Calculated properties

HSE06 hybrid DFT run on CuGe₂As₃ (Imm2, #44), (100) slab, 4.0 Å slab finished: calculated VBM–CBM gap = 1.0 eV
r2SCAN+D3(BJ)-ATM run on GaSF, substitutional Ge on the Ga site in a sheet, on 1 of 12 sublattice sites (remark: doubtful: it includes the strain energy of another functional's geometry) finished: ΔE_sub = 2.2 eV
r2SCAN meta-GGA run on Rb2MgFeH6 (P-3m1), (11-20) surface, 6.0 Å film finished: E_vac − E_VBM = 2.3 eV
optPBE-vdW run on Mg₂CuGaSe₄ (I4̄2m, #121), substitutional Cl on the Se site, on 1 of 20 sublattice sites finished: net spin magnetization integrated over the cell = 0.925 μB, largest atomic spin magnetic moment = 0.242 μB